Calculated properties

1. Ba4Bi2Cd2O10(O2) (Amm2, orthorhombic): G0W0@r2SCAN narrowing of the bands at the Fermi level by G0W0 from r2SCAN -16 %, occupied bandwidth by G0W0 from r2SCAN 8.79 eV, quasiparticle weight Z at the Fermi level by G0W0 from r2SCAN 0.50
2. In3S4 (Fd-3m, cubic): G0W0@r2SCAN narrowing of the bands at the Fermi level by G0W0 from r2SCAN -7 %, occupied bandwidth by G0W0 from r2SCAN 2.04 eV, quasiparticle weight Z at the Fermi level by G0W0 from r2SCAN 0.68